Q: What does HISS give for an As-on-O substitution in m-HfO2 (3-coordinate O site, mean O–Hf bond length 2.08 Å, spin-only moments 0 μB (charge +3) and 1 μB (charge +2), charge +3 in a higher-lying local minimum) (remark: it has rearranged away from the named sites; one charge is never the lowest (negative U); such values missed their lab check)?
A: The lattice relaxation energy in charge state +3, starting from the relaxed structure of charge state +2 is 1.65 eV, the Huang–Rhys factor in charge state +3, starting from the geometry of charge state +2 is 40, the effective harmonic phonon energy of the q = +3 potential energy curve in the +3/+2 configuration coordinate diagram is 38 meV, the lattice relaxation energy in charge state +2, starting from the relaxed structure of charge state +3 is 1.92 eV, the Huang–Rhys factor in charge state +2, starting from the geometry of charge state +3 is 69 and the effective harmonic phonon energy of the q = +2 potential energy curve in the +3/+2 configuration coordinate diagram is 25 meV.